Simulation summary

Calculations on Zr diffusion by exchange with a vacancy in Mo₃Al [#223] (on Mo's site, paired with a vacancy of Mo, rich limits set by the pure elements or spontaneous vacancies, ignoring other compounds) with optB86b-vdW on r2SCAN geometries (remark: the same calculation in r2SCAN missed its lab check; an upper bound; diffusion in real samples may be far faster) yield an activation energy for diffusion including vacancy formation in the molybdenum-rich limit of 6.38 eV and an activation energy for diffusion including vacancy formation in the aluminum-rich limit of 6.07 eV. With RPBE on r2SCAN geometries, we obtain for Pt diffusion by exchange with a vacancy in MoC (molybdenum monocarbide) [#187] (on C's site, paired with a vacancy of C, rich limits set by the pure elements or spontaneous vacancies, ignoring other compounds) (remark: the same calculation in r2SCAN missed its lab check; an upper bound; diffusion in real samples may be far faster) an activation energy for diffusion including vacancy formation in the molybdenum-rich limit of 3.50 eV and an activation energy for diffusion including vacancy formation in the carbon-rich limit of 3.87 eV. Calculations on La diffusion by exchange with a vacancy in Ni₂Al₃ [#164] (on Al's site, paired with a vacancy of Al, rich limits set by the pure elements or spontaneous vacancies, ignoring other compounds) with RPBE on r2SCAN geometries (remark: the same calculation in r2SCAN missed its lab check; diffusion in real samples may be far faster) yield an activation energy for diffusion including vacancy formation in the nickel-rich limit of 1.51 eV and an activation energy for diffusion including vacancy formation in the aluminum-rich limit of 2.50 eV. Calculations on Ni migration by the vacancy mechanism in RhAl [Pm-3m] (on Al's site, paired with a vacancy of Al, rich limits set by the pure elements or spontaneous vacancies, ignoring other compounds) with RPBE on r2SCAN geometries (remark: the same calculation in r2SCAN missed its lab check; diffusion in real samples may be far faster) yield an activation energy for diffusion including vacancy formation in the rhodium-rich limit of 2.73 eV and an activation energy for diffusion including vacancy formation in the aluminum-rich limit of 4.31 eV.